1. ordered Hf₀.₅Zr₀.₅O₂ (space group Pc, #7), substitutional tungsten impurity at the hafnium site paired with a substitutional yttrium impurity at the hafnium site (WHf–YHf), polar orthorhombic phase, Hf and Zr in alternate (001) planes, charge +1, atom: W with 7 O at 1.82 to 2.20 Å, part of the defect: HSE06 ΔSCF on r2SCAN geometries (remark: such values missed their lab check, which had only other elements) W 4f core-level binding energy shift relative to substitutional W on the Hf site in charge state +2 -0.16 eV
2. amorphous HfO2 on monolayer WSe2, W atom (bonded to 1 H at 1.86 Å and 5 Se at 2.47 to 2.57 Å; bonded to the added H; 3.2 Å into the monolayer WSe2 from the other interface) at a Se vacancy with added 2 H (charge 0; 2.0 Å into the monolayer WSe2 from the interface) in a stack: r2SCAN ΔSCF on HSE06+D3(BJ) geometries (remark: atoms' shifts narrowly missed their lab check; one small model of the interface) defect-induced shift in the W 4f binding energy of the same atom 0.09 eV
3. slab of orthorhombic Hf₀.₅Zr₀.₅O₂ between the (001) faces of two tungsten electrodes, with a further 6.0 O atoms per square nanometre, W atom (bonded to 1 H at 1.86 Å and 10 W at 2.69 to 3.28 Å; bonded to the added H; 3.1 Å into the electrode from the electrode's outer plane that the polarization points towards) at interstitial H (3.1 Å into the electrode from the electrode's outer plane that the polarization points away from) in a stack: LAK ΔSCF on r2SCAN geometries (remark: atoms' shifts narrowly missed their lab check; one small model of the interface; the stack has a lower, rebuilt form) defect-induced shift in the W 4f binding energy of the same atom 0.13 eV
4. monoclinic hafnium oxide, interstitial tungsten atom (Wᵢ), charge +4, atom: W with 7 O at 1.96 to 2.30 Å and 1 Hf at 2.51 Å, part of the defect: r2SCAN ΔSCF (remark: such values missed their lab check, which had only other elements; the ground state's spin is unsure) W 4f core-level binding energy shift relative to substitutional W on the Hf site in charge state +2 -1.85 eV, initial-state term of ΔE_B(W 4f) (reference: W on the Hf site, defect charge +2) -1.91 eV, final-state screening term in ΔE_B(W 4f) relative to W_Hf(q = +2) 0.06 eV